## a parallel bilayer of WSi2N4 in AbBcBbA BcCaCcB stacking, at -4% biaxial strain, sites lettered from the bottom, anions in capitals
rev-vdW-DF2 results
remark: not checked against measurements
vertical separation between the closest atomic planes of neighboring layers: 2.993 Å
ΔV (top vacuum − bottom vacuum): 87.4 mV
rigid-layer shear mode frequency: 13.0 cm^-1
interlayer breathing frequency ωLB in the rigid-layer model: 27.0 cm^-1
difference in mean electrostatic potential at the atomic sites (upper layer minus lower): 84.9 mV

## PtS₂-supported PtSSe layer (Se-Pt-S upward) in AbC AcB registry, stacking written from the bottom layer up, anion sites capitalized, lattice mismatch fully accommodated by strain
optB86b-vdW results
remark: not checked against measurements; sensitive to the choice of valence shells
vertical separation between the closest atomic planes of neighboring layers: 2.837 Å

## bilayer of PtSSe (Se-Pt-S from the bottom) on H-MoTe2 in AbA BaC stacking, stacking written from the bottom layer up, anion sites capitalized, lattice mismatch fully accommodated by strain
rev-vdW-DF2 results
remark: not checked against measurements; sensitive to the choice of valence shells
vertical separation between the closest atomic planes of neighboring layers: 3.247 Å

## heterostructure of monolayer GaS on polar monolayer CuBiP₂S₆, polar layer strained into a √3×√3 on 1×1 coincidence cell at 30° rotation, with both its copper side and its dipole facing GaS
optB86b-vdW results
remark: not checked against measurements
vertical separation between the closest atomic planes of neighboring layers: 3.120 Å
electrostatic potential difference (top vacuum minus bottom vacuum): 0.296 V

## parallel-aligned van der Waals bilayer of MoSi₂N₄ with an AbBcBbA bottom layer and a BcCaCcB top layer, in-plane lattice strained -2% along both axes, site letters run upward, cations lowercase and anions uppercase
r²SCAN+rVV10 results
remark: not checked against measurements
vertical separation between the closest atomic planes of neighboring layers: 2.999 Å
ΔV (top vacuum − bottom vacuum): 103.0 mV
rigid-layer shear mode frequency: 17.2 cm^-1
interlayer breathing frequency ωLB in the rigid-layer model: 33.4 cm^-1
difference in mean electrostatic potential at the atomic sites (upper layer minus lower): 100.1 mV
interlayer charge transfer (electrons moved from the lower to the upper layer): -2.04 ×10¹² cm⁻²

## bilayer of SnSSe (S-Sn-Se from the bottom) in AbC AbC stacking, site letters run upward through the stack, cations lowercase and anions uppercase
optB86b-vdW results
remark: not checked against measurements; sensitive to the choice of valence shells
vertical separation between the closest atomic planes of neighboring layers: 2.920 Å

## bilayer of GaSe-type GaInTe2 (Te-Ga-In-Te from the bottom) on GaSe-type GaInTe2 (Te-In-Ga-Te from the bottom) in AbbA BaaB stacking, site letters run upward through the stack, cations lowercase and anions uppercase
optB86b-vdW results
remark: not checked against measurements; sensitive to the choice of valence shells
vertical separation between the closest atomic planes of neighboring layers: 3.398 Å

## ZrS₂-supported HfSSe layer (Se-Hf-S upward) in AbC AcB registry, stacking written from the bottom layer up, anion sites capitalized, lattice mismatch fully accommodated by strain
optB86b-vdW results
remark: not checked against measurements; sensitive to the choice of valence shells
vertical separation between the closest atomic planes of neighboring layers: 3.050 Å

## parallel bilayer of GaSe-type AlTe in AbbA BccB stacking, site letters run upward through the stack, cations lowercase and anions uppercase
DFT (LDA) results
remark: not checked against measurements
vertical separation between the closest atomic planes of neighboring layers: 3.351 Å
ΔV (top vacuum − bottom vacuum): -28.9 mV
rigid-layer shear mode frequency: 14.5 cm^-1
interlayer breathing frequency ωLB in the rigid-layer model: 24.8 cm^-1
difference in mean electrostatic potential at the atomic sites (upper layer minus lower): -33.0 mV

## bilayer of α-In2Se3-type Al2Te3 (fourfold side up) on α-In2Se3-type Al2Te3 (fourfold side down) in AbBcA BcAaB stacking, site letters run upward through the stack, cations lowercase and anions uppercase
DFT (LDA) results
remark: not checked against measurements
vertical separation between the closest atomic planes of neighboring layers: 3.185 Å
rigid-layer shear mode frequency: 14.6 cm^-1
interlayer breathing frequency ωLB in the rigid-layer model: 21.8 cm^-1

## SnSe₂-supported ZrSSe layer (S-Zr-Se upward) in AbC AcB registry, stacking written from the bottom layer up, anion sites capitalized, lattice mismatch fully accommodated by strain
r²SCAN+rVV10 results
remark: not checked against measurements
vertical separation between the closest atomic planes of neighboring layers: 3.156 Å
ΔV (top vacuum − bottom vacuum): -104.9 mV
rigid-layer shear mode frequency: 12.6 cm^-1
interlayer breathing frequency ωLB in the rigid-layer model: 29.4 cm^-1
interlayer charge transfer (electrons moved from the lower to the upper layer): 0.29 ×10¹² cm⁻²

## a bilayer of GaSe-type GaInSe2 (Se-Ga-In-Se from the bottom) on SnSe2 in AbC AccA stacking, sites lettered from the bottom, anions in capitals, strained to a common lattice
r²SCAN+rVV10 results
remark: not checked against measurements
vertical separation between the closest atomic planes of neighboring layers: 3.199 Å
ΔV (top vacuum − bottom vacuum): -196.9 mV
rigid-layer shear mode frequency: 13.8 cm^-1
interlayer breathing frequency ωLB in the rigid-layer model: 25.2 cm^-1
interlayer charge transfer (electrons moved from the lower to the upper layer): -2.84 ×10¹² cm⁻²

## AbA BcB-stacked Janus bilayer WSSe (Se-W-S/S-W-Se), in-plane lattice strained -2% along both axes, site letters run upward, cations lowercase and anions uppercase
DFT (LDA) results
remark: not checked against measurements
vertical separation between the closest atomic planes of neighboring layers: 2.920 Å
ΔV (top vacuum − bottom vacuum): -87.6 mV
rigid-layer shear mode frequency: 18.2 cm^-1
interlayer breathing frequency ωLB in the rigid-layer model: 27.6 cm^-1
VB1–VB2 splitting at K: 94 meV
difference in mean electrostatic potential at the atomic sites (upper layer minus lower): -85.3 mV

## bilayer of H-MoSeTe (Te-Mo-Se from the bottom) on H-MoSeTe (Se-Mo-Te from the bottom) in AbA BcB stacking, site letters run upward through the stack, cations lowercase and anions uppercase
rev-vdW-DF2 results
remark: not checked against measurements; sensitive to the choice of valence shells
vertical separation between the closest atomic planes of neighboring layers: 3.546 Å

## a bilayer of ZrSSe (S-Zr-Se from the bottom) on HfSe2 in AbC AcB stacking, sites lettered from the bottom, anions in capitals, strained to a common lattice
DFT (LDA) results
remark: not checked against measurements; rough, as the gap is nearly or fully closed
vertical separation between the closest atomic planes of neighboring layers: 2.921 Å
ΔV (top vacuum − bottom vacuum): -16.9 mV
rigid-layer shear mode frequency: 12.2 cm^-1
interlayer breathing frequency ωLB in the rigid-layer model: 32.1 cm^-1

## an antiparallel bilayer of CdI2-type ZnBr2 on HfSe2 in AbC AcB stacking, sites lettered from the bottom, anions in capitals, strained to a common lattice
optB86b-vdW results
remark: not checked against measurements; sensitive to the choice of valence shells
vertical separation between the closest atomic planes of neighboring layers: 3.160 Å